Computed values

| Crystal | Symmetry | Theory | Result |
|---|---|---|---|
| cubic Br3CEu2LiN2 | Fd-3m | HSE06 | calculated band gap E_g 3.10 eV |
| SrLaON | Pbcm | r2SCAN + spin-orbit coupling | SOC-corrected r2SCAN band gap 1.33 eV |
| orthorhombic CuInTiZn | Pmmm | r2SCAN | optical dielectric constant (real part, 633 nm) -0.06; optical dielectric constant (imaginary part, 633 nm) 12 |
| hexagonal Al3SZr5 | P63/mcm | r2SCAN | shortest Zr–S distance 2.57 Å; shortest Zr–Al distance 2.89 Å |